Computed values

| Crystal | Symmetry | Case | Theory | Result |
|---|---|---|---|---|
| hexagonal Mo₂Ru₃Ni | P-6m2 | (11-20) facet, 8.2 Å thin film | optPBE-vdW | density of states within about 0.2 eV of the Fermi level 1.161 states/eV per atom; spin polarisation near the Fermi level -5.03 %; largest spin moment on one atom 0.246 μB |
| Fe3PtNi2 | P4/mmm | - | HSEsol | net magnetic moment 1.9 μB/atom |
| Sb2CrS6 | C2/m | sheet, 2 layers | rVV10 | density of states within about 0.2 eV of the Fermi level 0.365 states/eV per atom; spin polarisation near the Fermi level -40.11 %; largest spin moment on one atom 2.443 μB |
| monoclinic B₂₄AuSi₇ | Cm | closely spaced impurity pair | r2SCAN meta-GGA | lattice constant a 14.11 Å; lattice constant b 8.438 Å; lattice constant c 12.41 Å; shortest distance between the two Au atoms 2.529 Å |